DFT (r2SCAN) run on Ta2N (space group P-31m), He trapped at a vacancy of N, the lowest of the inequivalent N sites, He next to 3 Ta, including the vacancy's formation, He taken from He gas, removed N referred to the pure element (remark: not checked against measurements) finished: E_sol (no ZPE) = 6.93 eV, heat of solution with zero-point correction = 7.03 eV
RPBE on r2SCAN geometries run on ZrSi2 (space group Cmcm, #63), Y substitutional on Si, energetically preferred site among the inequivalent ones (remark: not checked against measurements) finished: dissolution energy of Y with elemental bulk Y and Si as reference states = 1.97 eV
r2SCAN+rVV10 on rescaled r2SCAN geometries run on HfB2 (space group P6/mmm, #191), chlorine trapped by the hafnium vacancy, Cl with 4 B and 2 Hf neighbors, including Hf vacancy formation, chemical potentials from gaseous Cl2 for Cl and the pure element for Hf (remark: not checked against measurements) finished: E_sol (no ZPE) = 9.34 eV, solution energy including r2SCAN zero-point energy = 9.38 eV
DFT (r2SCAN) run on interstitially incorporated Ni in amorphous HfAl2O5, q = +3, EF = Eg/2 above the VBM, average of the lowest-energy sites of all cells (remark: not checked against measurements; a learned potential made the glass; the glass settled further in some cells) finished: incorporation energy with respect to bulk Ni = 2.98 eV, insertion energy relative to an isolated Ni atom = -1.61 eV
optB86b-vdW on r2SCAN geometries run on TiC (space group Fm-3m, #225), Be interstitial (remark: not checked against measurements) finished: heat of solution of Be from bulk beryllium = 2.34 eV
DFT (r2SCAN) run on Mo3Si (space group Pm-3n), Be on Si's site (remark: not checked against measurements) finished: dissolution energy of Be with elemental bulk Be and Si as reference states = 0.91 eV
PBEsol on rescaled r2SCAN geometries run on Ti2CN (space group I41/amd, #141), boron trapped by the nitrogen vacancy, CN = 6 (Ti) around B, one C moved to an N site, incl. vacancy formation, μ(B) from B2H6 with H2 released, μ(N) from pure N (remark: not checked against measurements) finished: E_sol (no ZPE) = 3.05 eV, solution energy including r2SCAN zero-point energy = 2.74 eV
PBEsol on r2SCAN geometries run on interstitially incorporated Rh in amorphous ZrO2, defect charge 0, energetically preferred site of each cell, arithmetic mean over cells (remark: not checked against measurements; a learned potential made the glass) finished: incorporation energy with respect to bulk Rh = 2.54 eV, insertion energy relative to an isolated Rh atom = -4.13 eV